First-principles data

compound & case & method & remark & passivation reaction energy (negative if exothermic) exchanging atoms with α-rhombohedral B and Si (Fermi level at mid-gap of Si0.5Ge0.5) [eV] \\
\hline
Si dangling bond (backed by one Ge, one O and one Si) with B in place of the Si near the interface of SiO2 on Si0.5Ge0.5(001) strained to Si & 0.7 Å from interface 2 on the Si$_{0.5}$Ge$_{0.5}$ side & DFT-HSE06 & one site in one model; not checked against measurements & -0.53 \\